Simulation summary

We ran HSE06 ΔSCF on r2SCAN+rVV10 geometries on a surface O atom (bonded to 2 Hf; 0.8 Å below the adsorbate-free surface's top heavy atom) beside reacted hexafluorobutadiene (turned into C4HF6 (with H from the slab, on Hf and O)) on hydroxylated (001) surface of monoclinic HfO2 with 7.6 bridging OH groups per nm² (adsorbate coverage of 0.95 per nm²) (remark: its lab check passed, but had no case like this; other products may be lower) and found that its core-level O 1s binding energy (from the vacuum level of the adsorbate-free surface, calibrated to one measured line) is 534.13 eV and its core-level O 1s binding-energy shift (relative to the substrate's own line) is -1.18 eV. We ran PBEsol ΔSCF on r2SCAN+rVV10 geometries on an O atom (in C6H18N3O3Zr; bonded to O and C; accepting an H bond from O) of the adsorbed product of the step O-Zr(NMe2)3* + O3 → O-Zr(NMe2)2(NMeCH2-OOOH)* (earlier: Zr(NMe2)4 binds at O-H and loses NMe2 as HNMe2) on α-cristobalite SiO2(101) with 4.9 Q³ silanols/nm² (adsorbate coverage of 0.61 per nm²) (remark: its lab check passed, but had no case like this; the product may have lower forms; less sure, as electrons probably drifted into a level that the hole pulls down) and found that its core-level O 1s binding energy (from the vacuum level of the adsorbate-free surface, calibrated to one measured line) is 538.89 eV and its core-level O 1s binding-energy shift (relative to the substrate's own line) is 0.95 eV.